r²SCAN+U gives Fe3MnO16P4 (space group Pmn21, No. 31) a minimum P–O interatomic distance of 1.51 Å, a minimum Mn–O interatomic distance of 1.86 Å and a minimum Fe–O interatomic distance of 1.92 Å.
r²SCAN predicts that AcCu2GeSi (space group I4mm, No. 107) has a minimum Cu–Si interatomic distance of 2.44 Å, a minimum Cu–Ge interatomic distance of 2.52 Å and a minimum Ac–Cu interatomic distance of 3.28 Å.
r²SCAN+rVV10 predicts that C7H10O5 (space group P1) has a minimum H–O interatomic distance of 0.99 Å, a minimum C–H interatomic distance of 1.09 Å and a minimum C–O interatomic distance of 1.22 Å.
r²SCAN predicts that LaNOSr (space group Pbcm, No. 57) has a minimum La–N interatomic distance of 2.44 Å, a minimum La–O interatomic distance of 2.46 Å and a minimum Sr–O interatomic distance of 2.47 Å.
r²SCAN gives BaCd2Na2Sn2 (space group R-3m, No. 166) a minimum Cd–Sn interatomic distance of 2.87 Å, a minimum Na–Cd interatomic distance of 3.27 Å and a minimum Ba–Sn interatomic distance of 3.72 Å.
r²SCAN+rVV10 predicts that CeCsS2 (space group P63/mmc, No. 194) has a minimum Ce–S interatomic distance of 2.88 Å and a minimum Cs–S interatomic distance of 3.50 Å.
r²SCAN+U+rVV10 predicts that Cs3CuCl5 (space group I422) has a minimum Cu–Cl interatomic distance of 2.24 Å and a minimum Cs–Cl interatomic distance of 3.38 Å.
r²SCAN predicts that Pd4Sn (space group Fdd2, No. 43) has a minimum Pd–Sn interatomic distance of 2.68 Å.
r²SCAN predicts that Ni4Sc2Si4Y (space group Immm, No. 71) has a minimum Ni–Si interatomic distance of 2.34 Å, a shortest Si–Si bond length of 2.38 Å, a minimum Sc–Si interatomic distance of 2.71 Å and a minimum Y–Si interatomic distance of 2.84 Å.
r²SCAN gives Zn7Al6 (space group R-3m) a shortest Zn–Zn bond length of 2.48 Å, a shortest Al–Al bond length of 2.58 Å and a minimum Zn–Al interatomic distance of 2.75 Å.
r²SCAN predicts that YbFe2P2 (space group I4/mmm) has a minimum Fe–P interatomic distance of 2.19 Å and a minimum Yb–P interatomic distance of 2.97 Å.
r²SCAN+U predicts that Rb2Mn(SeO4)2·6H2O (space group P21/c, No. 14) has a minimum H–O interatomic distance of 0.98 Å, a minimum Se–O interatomic distance of 1.64 Å, a minimum Mn–O interatomic distance of 2.14 Å and a minimum Rb–O interatomic distance of 2.89 Å.
r²SCAN gives Ga3Sc2 (space group Fdd2, No. 43) a shortest Ga–Ga bond length of 2.60 Å and a minimum Sc–Ga interatomic distance of 2.84 Å.
r²SCAN gives Cu3Te3Y (space group R-3, No. 148) a minimum Cu–Te interatomic distance of 2.58 Å and a minimum Y–Te interatomic distance of 3.06 Å.
r²SCAN gives CuNiRhSr (space group R3m, No. 160) a minimum Ni–Rh interatomic distance of 2.42 Å, a minimum Ni–Cu interatomic distance of 2.46 Å and a minimum Sr–Cu interatomic distance of 2.93 Å.
r²SCAN+U predicts that Fe2O24P6Ti3W (space group P1, No. 1) has a minimum P–O interatomic distance of 1.50 Å, a minimum Ti–O interatomic distance of 1.87 Å, a minimum W–O interatomic distance of 2.07 Å and a minimum Fe–O interatomic distance of 2.12 Å.